DFT results

At the PBEsol on HSE06 geometries level, B on Al's site next to a vacancy of N in wurtzite AlN (space group P63mc) (charge 0, spin 1/2, about Cs symmetry, nucleus: Al with 3 N at 1.90 to 1.92 Å, 3.34 Å from the atom with the most spin, mean of 2 alike) (remark: the isotropic part lacks core polarization) shows an isotropic ²⁷Al hyperfine coupling a of 8.87 MHz and an axial ²⁷Al hyperfine coupling b (A∥ = a + 2b) of 2.61 MHz.
According to PBEsol on HSE06 geometries, substitutional magnesium on the aluminum site in theta-aluminum(III) oxide (space group C2/m) (charge 0, spin 1/2, on the Al site with 6 O at a mean 1.93 Å, about C1 symmetry, nucleus: Al with 4 O at 1.73 to 1.83 Å, 1.83 Å from the atom with the most spin) (remark: HSE06, which gave the structure, may spread the hole too far; the isotropic part lacks core polarization) has an isotropic ²⁷Al hyperfine coupling a of -13.9 MHz and an axial ²⁷Al hyperfine coupling b (A∥ = a + 2b) of 0.60 MHz.